bilayer of GaSe-type GaInS2 (S-In-Ga-S from the bottom) on ZrS2 in AbC AbbA stacking, stacking order: bottom → top, anions: uppercase, in-plane lattices: strained to match by HSE06 on r2SCAN+rVV10 geometries (remark: not checked against measurements) → VBM relative to the vacuum level above (at 0.24 of the way from Γ to K) -6.552 eV, contribution of layer 1 from the bottom to the valence band maximum 26 %, contribution of layer 2 from the bottom to the valence band maximum 74 %, M-point conduction-band minimum (CBM) measured from the upper-surface vacuum level -4.649 eV, share of the CBM partial charge density in layer 1 from the bottom 99 %, share of the CBM partial charge density in layer 2 from the bottom 1 %
parallel-stacked MgCl2 (top)/PtSe2 (bottom) bilayer in the AbC BcA configuration, stacking order: bottom → top, anions: uppercase, in-plane lattices: strained to match by rev-vdW-DF2 (remark: not checked against measurements) → vacuum-aligned VBM (upper-side vacuum) -5.645 eV, E_C − E_vac,top -4.364 eV
HfSe2/In2Te3 heterobilayer with polar α-In2Se3-type In2Te3, 2×2 on √3×√3 R30°, polar layer lattice-matched by strain and polarized away from HfSe2, contact on its octahedral side by r2SCAN+rVV10 (remark: not checked against measurements) → valence band maximum relative to the vacuum above (at 0.43 of the way from Γ to K in the supercell's folded zone) -5.868 eV, contribution of layer 1 from the bottom to the valence band maximum 100 %, contribution of layer 2 from the bottom to the valence band maximum 0.00 %, CBM at Γ of the folded supercell Brillouin zone, referenced to the top vacuum level -4.992 eV, share of the CBM partial charge density in layer 1 from the bottom 1 %, share of the CBM partial charge density in layer 2 from the bottom 99 %
6-layer stack of BN in Ab Bc Ca Bc Ab Bc stacking, registry given bottom first, anions in caps by optB86b-vdW (remark: not checked against measurements) → vacuum-aligned VBM (upper-side vacuum) -5.869 eV, E_C − E_vac,top -1.758 eV
bilayer of H-MoSeTe (Se-Mo-Te from the bottom) in AbA CaC stacking, registry given bottom first, anions in caps by rev-vdW-DF2 (remark: not checked against measurements) → vacuum-aligned VBM (upper-side vacuum) -4.382 eV, E_C − E_vac,top -3.657 eV
AbbA CbA-stacked SnSSe/GaSe heterobilayer with SnSSe on top (Se-Sn-S from the bottom), stacking order: bottom → top, anions: uppercase, in-plane lattices: strained to match by rev-vdW-DF2 with spin-orbit coupling (remark: not checked against measurements) → VBM relative to the vacuum level above (at 0.21 of the way from Γ to K) -6.243 eV, contribution of layer 1 from the bottom to the valence band maximum 81 %, contribution of layer 2 from the bottom to the valence band maximum 19 %, M-point conduction-band minimum (CBM) measured from the upper-surface vacuum level -5.660 eV, share of the CBM partial charge density in layer 1 from the bottom 4 %, share of the CBM partial charge density in layer 2 from the bottom 96 %
antiparallel bilayer of GaSe-type AlSe in AbbA BaaB stacking, registry given bottom first, anions in caps by rev-vdW-DF2 (remark: not checked against measurements) → vacuum-aligned VBM (upper-side vacuum) -5.791 eV, E_C − E_vac,top -4.165 eV
α-In2Se3-type monolayer of AlInSeTe2 with Te-Al-Se-In-Te stacking from the bottom, polar form = fourfold metal below, reversed form = fourfold metal above, evaluated at the polar form's lattice by PBEsol (remark: not checked against measurements) → vacuum-aligned VBM (upper-side vacuum) -4.749 eV, E_C − E_vac,top -3.556 eV
α-In2Se3-type monolayer Ga2S2Se (S-Ga-Se-Ga-S, bottom to top), relaxed from polar initial positions, fourfold metal on the lower side, sixfold on the upper by PBEsol with spin-orbit coupling (remark: not checked against measurements) → energy of the valence band top at the Gamma point measured from the vacuum level above -6.030 eV, CBM energy at the Γ point referenced to the top-surface vacuum level -5.210 eV
a parallel bilayer of CdCl2 on SnSe2 in AbC BcA stacking, sites lettered from the bottom, anions in capitals, strained to a common lattice by HSE06 on r2SCAN+rVV10 geometries (remark: not checked against measurements) → valence band maximum at 0.25 of the way from Γ to M relative to the upper vacuum level -6.493 eV, contribution of layer 1 from the bottom to the valence band maximum 100 %, contribution of layer 2 from the bottom to the valence band maximum 0.00 %, M-point conduction-band minimum (CBM) measured from the upper-surface vacuum level -5.032 eV, share of the CBM partial charge density in layer 1 from the bottom 99 %, share of the CBM partial charge density in layer 2 from the bottom 1 %
a parallel bilayer of GaSe-type AlSe on ZrS2 in AbC BccB stacking, sites lettered from the bottom, anions in capitals, strained to a common lattice by rev-vdW-DF2 (remark: not checked against measurements) → vacuum-aligned VBM (upper-side vacuum) -6.045 eV, E_C − E_vac,top -5.349 eV
bilayer of SnSSe (Se-Sn-S from the bottom) on ZrS2 in AbC BaC stacking, stacking order: bottom → top, anions: uppercase, in-plane lattices: strained to match by optB86b-vdW (remark: not checked against measurements) → vacuum-aligned VBM (upper-side vacuum) -6.307 eV, E_C − E_vac,top -5.751 eV
bilayer of WSiGeN4 (N-Si-N-W-N-Ge-N from the bottom) on WSiGeN4 (N-Ge-N-W-N-Si-N from the bottom) in AbBcBbA CbBaBbC stacking, registry given bottom first, anions in caps by optB86b-vdW (remark: not checked against measurements) → vacuum-aligned VBM (upper-side vacuum) -5.648 eV, E_C − E_vac,top -3.995 eV
antiparallel bilayer of CdI2-type ZnBr2 on GaSe in AbbA CbA stacking, stacking order: bottom → top, anions: uppercase, in-plane lattices: strained to match by r2SCAN+rVV10 (remark: not checked against measurements) → VBM relative to the vacuum level above (at 0.21 of the way from Γ to K) -5.950 eV, contribution of layer 1 from the bottom to the valence band maximum 96 %, contribution of layer 2 from the bottom to the valence band maximum 4 %, M-point conduction-band minimum (CBM) measured from the upper-surface vacuum level -3.510 eV, share of the CBM partial charge density in layer 1 from the bottom 48 %, share of the CBM partial charge density in layer 2 from the bottom 52 %
6-layer MoS2 in the AbA CaC AbA BcB CaC AbA stacking sequence, registry given bottom first, anions in caps by HSE06 on r2SCAN+rVV10 geometries (remark: not checked against measurements) → energy of the valence band top at the Gamma point measured from the vacuum level above -5.836 eV, contribution of layer 1 from the bottom to the valence band maximum 0.00 %, contribution of layer 2 from the bottom to the valence band maximum 3 %, contribution of layer 3 from the bottom to the valence band maximum 12 %, contribution of layer 4 from the bottom to the valence band maximum 32 %, contribution of layer 5 from the bottom to the valence band maximum 40 %
antiparallel bilayer in AbC BaC stacking made of CdI2-type ZnBr2 lying on ZrSe2, stacking order: bottom → top, anions: uppercase, in-plane lattices: strained to match by LDA (remark: not checked against measurements; rough, as the gap is nearly or fully closed) → vacuum-aligned VBM (upper-side vacuum) -5.521 eV, E_C − E_vac,top -5.378 eV
SnSSe on SnSe2 with the Se plane at the interface (Se-Sn-S upward), AbC BcA stacking, stacking order: bottom → top, anions: uppercase, in-plane lattices: strained to match by rev-vdW-DF2 with spin-orbit coupling (remark: not checked against measurements) → energy of the valence band top at the Gamma point measured from the vacuum level above -6.309 eV, contribution of layer 1 from the bottom to the valence band maximum 93 %, contribution of layer 2 from the bottom to the valence band maximum 7 %, M-point conduction-band minimum (CBM) measured from the upper-surface vacuum level -5.961 eV, share of the CBM partial charge density in layer 1 from the bottom 54 %, share of the CBM partial charge density in layer 2 from the bottom 46 %
1L CdCl2 on 1L GaSe in parallel orientation with AbbA BcA registry, stacking order: bottom → top, anions: uppercase, in-plane lattices: strained to match by rev-vdW-DF2 with spin-orbit coupling (remark: not checked against measurements) → VBM relative to the vacuum level above (at 0.25 of the way from Γ to K) -5.910 eV, contribution of layer 1 from the bottom to the valence band maximum 97 %, contribution of layer 2 from the bottom to the valence band maximum 3 %, CBM energy at the Γ point referenced to the top-surface vacuum level -4.369 eV, share of the CBM partial charge density in layer 1 from the bottom 51 %, share of the CBM partial charge density in layer 2 from the bottom 49 %
bilayer of α-In2Se3-type Al2Se3 (fourfold side up) on α-In2Se3-type Al2Se3 (fourfold side down) in AbBcA CaBbC stacking, registry given bottom first, anions in caps by rev-vdW-DF2 with spin-orbit coupling (remark: not checked against measurements) → energy of the valence band top at the Gamma point measured from the vacuum level above -4.797 eV, contribution of layer 1 from the bottom to the valence band maximum 50 %, contribution of layer 2 from the bottom to the valence band maximum 50 %, M-point conduction-band minimum (CBM) measured from the upper-surface vacuum level -3.310 eV, share of the CBM partial charge density in layer 1 from the bottom 50 %, share of the CBM partial charge density in layer 2 from the bottom 50 %
bilayer of GaSe-type GaInS2 (S-Ga-In-S from the bottom) on PtSe2 in AbC AccA stacking, stacking order: bottom → top, anions: uppercase, in-plane lattices: strained to match by r2SCAN+rVV10 (remark: not checked against measurements) → VBM relative to the vacuum level above (at 0.24 of the way from Γ to K) -6.165 eV, contribution of layer 1 from the bottom to the valence band maximum 74 %, contribution of layer 2 from the bottom to the valence band maximum 26 %, CB minimum w.r.t. the vacuum above the top surface (k at 0.48 of Γ→M) -4.654 eV, share of the CBM partial charge density in layer 1 from the bottom 95 %, share of the CBM partial charge density in layer 2 from the bottom 5 %
an α-In2Se3-type monolayer of In2SSe2 (S-In-Se-In-Se from the bottom), the polar form is the one with its fourfold metal below, in the reversed form with its fourfold metal above, on the polar form's lattice by LDA (remark: not checked against measurements) → vacuum-aligned VBM (upper-side vacuum) -5.342 eV, E_C − E_vac,top -4.370 eV
bilayer of GaSe-type GaInSe2 (Se-Ga-In-Se from the bottom) in AbbA CaaC stacking, registry given bottom first, anions in caps by rev-vdW-DF2 with spin-orbit coupling (remark: not checked against measurements) → VBM relative to the vacuum level above (at 0.19 of the way from Γ to K) -5.908 eV, contribution of layer 1 from the bottom to the valence band maximum 38 %, contribution of layer 2 from the bottom to the valence band maximum 62 %, CBM energy at the Γ point referenced to the top-surface vacuum level -5.009 eV, share of the CBM partial charge density in layer 1 from the bottom 60 %, share of the CBM partial charge density in layer 2 from the bottom 40 %
H-MoSTe (Te/Mo/S, bottom to top) atop monolayer MoSe2, AbA BcB stacking, stacking order: bottom → top, anions: uppercase, in-plane lattices: strained to match by rev-vdW-DF2 (remark: not checked against measurements) → vacuum-aligned VBM (upper-side vacuum) -6.170 eV, E_C − E_vac,top -5.456 eV
monolayer SnSiSeTe in the SnS structure (Si, Te above, Sn, Se below), relaxed from a polar start by PBEsol (remark: not checked against measurements; another form is lower than the polar one) → vacuum-aligned VBM (upper-side vacuum) -4.161 eV, E_C − E_vac,top -3.850 eV